First-principles data

r2SCAN predicts that chalcopyrite zinc germanium diarsenide has a conduction-band effective mass of 0.05 m₀. r2SCAN predicts that ordered Sn0.5Ge0.5O2 (No. 65) has a conduction-band effective mass of 0.24 m₀. r2SCAN predicts that half-Heusler lithium magnesium nitride has a conduction-band effective mass of 0.39 m₀. r2SCAN+rVV10 predicts that InCsTe2 (No. 119) has a conduction-band effective mass of 0.20 m₀. r2SCAN gives In2S3 (diindium trisulfide) (No. 160) a conduction-band effective mass of 0.19 m₀. r2SCAN predicts that Rb2ZrO3 (rubidium metazirconate) (No. 12) has a conduction-band effective mass of 0.72 m₀. r2SCAN gives InCuBaSe3 (No. 63) a conduction-band effective mass of 0.16 m₀. r2SCAN, without spin-orbit coupling gives ZrThSe6 (No. 6) a conduction-band effective mass of 0.35 m₀. r2SCAN predicts that PbNb2O6 (P-31m) has a conduction-band effective mass of 1.16 m₀. r2SCAN+rVV10 predicts that KSnSb (R-3m) has a conduction-band effective mass of 0.29 m₀. r2SCAN+rVV10 predicts that SnMgBaSe4 (No. 82) has a conduction-band effective mass of 0.58 m₀. r2SCAN gives TlLiO (No. 59) a conduction-band effective mass of 0.47 m₀.